First-principles data

## Ta2BSe2, free-standing 2D crystal
r2SCAN results
density of states within about 0.4 eV of the Fermi energy: 0.306 states/eV per atom

## AlAuHf (P-6m2, hexagonal), neutral antisite Al on the Au sublattice, simulation box of 36 atoms
SCAN+rVV10 results
density of states within about 0.4 eV of the Fermi energy: 0.451 states/eV per atom

## Ta3Ti3Si4 (C2, monoclinic), neutral antisite Ti on the Ta sublattice (6-fold site), simulation box of 30 atoms
SG4 results
density of states within about 0.4 eV of the Fermi energy: 0.410 states/eV per atom

## Ga2Au8Mg (P-1, triclinic), neutral antisite Ga on the Au sublattice (site 4 of 4), simulation box of 33 atoms
LDA results
density of states within about 0.4 eV of the Fermi energy: 0.277 states/eV per atom

## Sc4SiAsS2 (P2/m, monoclinic), Si-site Al, 1/4 substitution
r2SCAN results
density of states within about 0.4 eV of the Fermi energy: 0.298 states/eV per atom

## Al2NiRh (P4/mmm, tetragonal)
vdW-DF3-opt1 results
remark: doubtful: the average over energy may be far from the value at the Fermi level itself, and can even change the other way
density of states within about 0.4 eV of the Fermi energy: 0.482 states/eV per atom

## Pt3IrGe4 (Pm, monoclinic), neutral Ir vacancy defect, simulation box of 32 atoms
HSE06 results
density of states within about 0.4 eV of the Fermi energy: 0.195 states/eV per atom

## L12 Ru3Nb (Pm-3m, cubic), Ru-site Co, dopant: Co, 8.33%
HSE06 results
density of states within about 0.4 eV of the Fermi energy: 0.819 states/eV per atom

## Y7ScSi8 (C2/m), far pair
HSE06 results
density of states within about 0.4 eV of the Fermi energy: 0.409 states/eV per atom

## In2AsPS2 (Pm)
HSE06 results
density of states within about 0.4 eV of the Fermi energy: 0.063 states/eV per atom

## Zn3Pt2Sc (P6/mmm, hexagonal), neutral antisite Sc on the Zn sublattice, simulation box of 36 atoms
r²SCAN+SOC results
density of states within about 0.4 eV of the Fermi energy: 0.454 states/eV per atom

## Zn3Ag4 (P6/mmm, hexagonal)
r²SCAN+SOC results
remark: doubtful: the cell's symmetry or starting geometry may have kept it from a lower structure
density of states within about 0.4 eV of the Fermi energy: 0.317 states/eV per atom